Computed values

Compound  Symmetry  System  Functional  Remark  Result
amorphous In-Zn-O with In:Zn = 1:1  -  O atom (bonded to 2 In and 2 Zn at 1.94 to 2.27 Å), non-defective cell, melt-quench realization 5  HSE06 on r2SCAN geometries  such values missed their lab check; a learned potential made the glass; the sign means little, as η is near 1  ¹⁷O quadrupole coupling C_Q (eQV_zz/h) -0.87 MHz
F interstitial near the amorphous HfO2/amorphous In3GaZn2O8 interface  -  amorphous HfO2 layer, 0.6 Å away from interface 2, bonded to 1 hafnium atom(s) when the charge is +1 and 2 when it is -1  HISS  one site in one model; includes a wider rearrangement of the stack; involves a charge at which the stack's own anions bond to each other; not converged with the cell's size; the same calculation in HSE06 missed its lab check  effective correlation energy U_eff at charge state 0 -0.79 eV
α-cristobalite SiO2(101) with 4.9 single silanols per nm²  -  reaction O-Cu(dmap)* + H2O → O-Cu(OH)* + Hdmap (co-reactant's ligand exchange; following O-H* + Cu(dmap)2 → O-Cu(dmap)* + Hdmap; the grafted Cu is bonded to one O and one OH of the surface; dmap = 1-dimethylamino-2-propoxo), 1.63 nm² cell  transition-state theory on HSE06-D3(BJ)//r2SCAN+rVV10 with a ωB97M-V cluster correction  r2SCAN+rVV10 missed its lab check on barriers; the products lie above the transition state; the reference surface relaxed to a lower form  log10(k/s⁻¹) from the adsorbed state at 300 °C 4.6; log10(k/s⁻¹) from the adsorbed state at 400 °C 5.9
amorphous oxide with a metal composition of In:Ga:Zn = 1:3:6  -  Zn atom (with a share of the trapped electrons; neighbours O at 1.96, 2.07 and 2.26 Å; nearest metal Zn at 2.45 Å; 1.64 Å from the defect) at an O vacancy (charge 0; the missing O was bonded to 4 Zn; nearest metals Zn at 1.6 Å, Zn at 1.8 Å, Zn at 1.8 Å, Zn at 2.9 Å and Zn at 3.1 Å)  LAK on r2SCAN geometries  such values missed their lab check; a learned potential made the glass  ⁶⁷Zn NMR quadrupolar coupling parameter C_Q 22.2 MHz; asymmetry ηQ of the quadrupole coupling tensor 0.83
w-indium mononitride  -  O interstitial (O_{i}), q = +1, 1 unpaired spin, defect density 1e20 cm⁻³, without phonon-carrier scattering  HSE06 (partly with r2SCAN force constants) + T-matrix and Boltzmann transport  the same calculation in r2SCAN missed its lab check on dopants that give free carriers; the defect's scattering is probably a little low; leaves out scattering by the defect's spin or reorientation; from a small supercell, whose images affect the defect strongly; rough, as an atom is too loosely held to be harmonic  avg. phonon-defect relaxation rate 1/τ_def (f = 0.5 THz) 0.013 ns⁻¹; avg. phonon-defect relaxation rate 1/τ_def (f = 1 THz) 0.32 ns⁻¹; avg. phonon-defect relaxation rate 1/τ_def (f = 1.5 THz) 3.3 ns⁻¹; avg. phonon-defect relaxation rate 1/τ_def (f = 2 THz) 33 ns⁻¹; avg. phonon-defect relaxation rate 1/τ_def (f = 3 THz) 58 ns⁻¹; avg. phonon-defect relaxation rate 1/τ_def (f = 4 THz) 39 ns⁻¹
*CH3O + *NH3 → *CH3OH + *NH2 on the mixed Hf/N-terminated HfN(100) surface  -  -  harmonic transition-state theory on RPBE//rev-vdW-DF2  a lower minimum lies just before the saddle  log10 of the forward rate constant in s⁻¹ at 200 °C, per site at unit coverages -0.9; log10 of the forward rate constant in s⁻¹ at 300 °C, per site at unit coverages 1.3; log10 of the forward rate constant in s⁻¹ at 400 °C, per site at unit coverages 2.8
Bi3 Sb1 Te6  R-3m, No. 166  W interstitial (W_{i}), alloy with ordered site occupancies  r2SCAN+rVV10 with HSE06 band edges  a lower state may be missing; this method missed its lab check  highest stable charge q 3 e; lowest stable net charge 0.00 e
ZB gallium monoarsenide  -  Sn-O pair (Sn_{Ga}–O_{As}), charge +1, spin 1/2, about C3v symmetry, nucleus: Sn with 3 As at 2.61 Å and 1 O at 2.97 Å, part of the defect and with the most spin  r2SCAN on HSE06 geometries  this charge is never the stable one; the isotropic part lacks core polarization  isotropic ¹¹⁹Sn hyperfine coupling constant A_iso -4742 MHz; anisotropic ¹¹⁹Sn hyperfine coupling constant b (A∥ = a + 2b) -312 MHz
reaction Ti(CH3)2Cp2* + H* → Ti(CH3)2(Cp)* + CpH* on Si/Ti-terminated Ti5Si3(0001)  -  -  r2SCAN+rVV10//rev-vdW-DF2  this method puts whole depositions too far uphill; run without spin, with rev-vdW-DF2's change with spin added; the program warned about an electronic state  reaction energy with each species adsorbed separately -1.02 eV
adsorbate-free Mo(110)  -  band of the antisymmetric Mo-O stretch of O bonded to three Mo (the lower in wavenumber of 2 such; one mode per cell) at the reacting site after the step OMe* → O* + CH3* (earlier: OMe is adsorbed alone), 1.1 nm² supercell  rev-vdW-DF2  the product may have lower forms  average interatomic distance in the bonds that stretch 2.079 Å
short-circuited TiN(111)/Hf0.5Zr0.5O2(001)/TiN(111) capacitor with a polar Pca2_1 film and Ti-terminated electrodes  -  8 cation layers, ordered alloy, rock-salt TiN pseudomorphic to the film, abrupt, single domain, P = 0 for cubic fluorite, electrode metal of the first plane at the top interface substituted by Pt, P pointing away from the top interface  RPBE on r2SCAN+rVV10 geometries  not checked against measurements; an electrode reconstructed; the film became distorted at an interface; the reference film became distorted at an interface  modification-induced shift of the top electron barrier height relative to the unmodified interface 1.54 eV
polar orthorhombic (Pca21) HfO2 with Sc on 6.25% of the cation sites and compensating vacancies on 1.56% of the O sites  -  (001) film at -2% biaxial strain, one quasi-random Hf30Sc2O63 cell, uniform polarization reversal through the tetragonal structure  r2SCAN+rVV10  this method missed its lab check; real films switch at far lower fields  intrinsic coercive field from the maximum slope of the switching path, forward 16.2 MV/cm; Ec (intrinsic, max. path slope, backward) 15.5 MV/cm
SiHCl2/CH3-covered tetragonal WSi2(112) (Si-terminated, 4.8 CH3/nm²)  -  1.24 nm² surface supercell  rev-vdW-DF2  the surface itself rearranges; the layer rearranges into a higher form than its reference, and a lower one may exist  shortest Si–W bond length between adsorbate and surface 2.56 Å; shortest Si-Si bond length at the adsorbate/surface interface 2.80 Å; intramolecular Cl–Si bond length of the adsorbed species 2.14 Å; intramolecular Si–H bond length of the adsorbed species 1.50 Å
gaseous GeH(NMe2)  -  name: (dimethylamido)hydridogermanium  binary-encounter-Bethe (BEB) theory on G0W0 levels//ωB97X-D3(BJ)  not checked against measurements  total electron ionization cross section at 10 eV 0.431 Å²; total electron ionization cross section at 12 eV 1.27 Å²; total electron ionization cross section at 15 eV 2.74 Å²; total electron ionization cross section at 20 eV 5.67 Å²; total electron ionization cross section at 30 eV 9.64 Å²; total electron ionization cross section at 50 eV 12.5 Å²
shorted capacitor of wurtzite Al0.67Sc0.33N (0001) on Pt(111) and under Hf-ended HfN(111)  -  8 cation planes thick, ordered alloy with zigzag chains of the rarer cation, fcc Pt and rock-salt HfN strained to fit the film, abrupt single-domain model, polarized toward the top interface, at the interface that the polarization points toward  r2SCAN+rVV10  not checked against measurements  surface density of contacts between the film's Sc and the electrode's Hf 10.9 per nm²; shortest contact distance between film Sc and electrode Hf atoms 3.15 Å; average Sc(film)–Hf(electrode) contact distance 3.15 Å
gaseous CoHF2  -  name: difluorohydridocobalt  binary-encounter-Bethe (BEB) theory on G0W0 levels//ωB97X-D3(BJ)  not checked against measurements  total electron ionization cross section at 100 eV 6.22 Å²; total electron ionization cross section at 200 eV 5.91 Å²; total electron ionization cross section at 500 eV 4.10 Å²; total electron ionization cross section at 1000 eV 2.68 Å²